Calculated properties

Task: estimate the DFT-r2SCAN result for Ag₂Au₅Cu₂ in C2/m, no. 12.
Answer: volume 16.2 Å³/atom

Task: estimate the DFT-r2SCAN result for CdCeCu in P6̄2m, no. 189.
Answer: states at the Fermi level per eV per atom of its element (Ce 5d) 1.15, states at the Fermi level per eV per atom of its element (Ce 4f) 0.84, states at the Fermi level per eV per atom of its element (Cu 3d) 0.068 and states at the Fermi level per eV per atom of its element (Cd 4d) 0.012

Q: What does DFT-r2SCAN give for AgPbAsO4 in P-1?
A: The energy of formation is -1.19 eV/atom.

Q: What does DFT-r2SCAN give for Hf2TiIn in P4/mmm?
A: The interband ε2 (0.5 eV) is 72, the interband ε2 (0.75 eV) is 64, the interband ε2 (1 eV) is 49, the interband ε2 (1.25 eV) is 33, the interband ε2 (1.5 eV) is 26 and the interband ε2 (2 eV) is 24.